Calculated properties

HSE06+rVV10 on r²SCAN+rVV10 geometries predicts that one Ni atom on free-standing monolayer 1H-MoS2 with three empty S columns about one ring (remark: not checked against measurements; assumes that the spin changes freely; leaving the opening costs more) has a penetration barrier through the sheet from the landing site of 1.04 eV.
HSE06+rVV10 on r²SCAN+rVV10 geometries predicts that a single Ag atom on free-standing graphene with a V4 pore formed by removing a C atom together with its three nearest neighbours, 6 rim atoms each capped by one H (remark: not checked against measurements) has a penetration barrier through the sheet from the landing site of 1.12 eV.
rev-vdW-DF2 on r²SCAN+rVV10 geometries gives single Y atom on freestanding monolayer 1H-MoS₂ with an O_S substitutional defect in the upper face (remark: not checked against measurements) a top-to-bottom penetration barrier (Eb) from the as-landed adsorbed state of 4.92 eV and a permeation barrier through the sheet from the lower side, relative to the adsorption site where the atom lands of 3.69 eV.
rev-vdW-DF2 on r²SCAN+rVV10 geometries gives Na adatom on free-standing graphene with a F-passivated six-atom pore (one ring missing), one F on each of the 6 rim atoms (remark: not checked against measurements; leaving the opening costs more) a penetration barrier through the sheet from the landing site of 0.30 eV.